Task: estimate the PBEsol result for CaCdC2O6 (R-3) (+0.5% biaxial strain in the (10-10) plane).
Answer: strain energy 0.118 meV/atom and average in-plane stress (σxx + σyy)/2 (tensile > 0) 0.578 GPa

Task: estimate the PET-OMat-S (machine-learned potential) result for BaSr2Sn3O6 (C2) (-3.6% biaxial strain in the (001) plane).
Answer: strain energy 10.18 meV/atom and average in-plane stress (σxx + σyy)/2 (tensile > 0) -2.549 GPa

Q: What does r2SCAN+D3(BJ) give for HfPtSe4 (P2/m) (+1% biaxial strain in the (100) plane)?
A: The strain energy is 1.829 meV/atom and the average in-plane stress (σxx + σyy)/2 (tensile > 0) is 1.247 GPa.

Q: What does PET-OMat-S (machine-learned potential) give for TaNbTiN3 (P-6m2) (-1% uniaxial strain along [11-20])?
A: The strain energy is 1.421 meV/atom and the applied uniaxial stress (σ > 0 for tension) is -4.502 GPa.

Task: estimate the SevenNet-0+D3(BJ) (machine-learned potential) result for a sheet of Re3Te2Se2Br (+0.5% biaxial strain in its plane).
Answer: strain energy 0.283 meV/atom and mean normal membrane stress (tension positive) 0.319 N/m

Task: estimate the PET-OMat-S (machine-learned potential) result for Cd2SeTe (Pmn21) (+2.25% shear strain between [001] and [100]).
Answer: strain energy 0.575 meV/atom and shear stress component 0.256 GPa

Q: What does HSEsol give for a 2D slab of BN (+1.2% uniaxial strain along a shortest lattice vector) (remark: doubtful: it includes the strain energy of another functional's geometry)?
A: The strain energy is 8.537 meV/atom.

Task: estimate the EAM (force field) result for FeNi2Pt (No. 47) (+0.8% biaxial strain in the (001) plane).
Answer: strain energy 1.411 meV/atom and average in-plane stress (σxx + σyy)/2 (tensile > 0) 2.438 GPa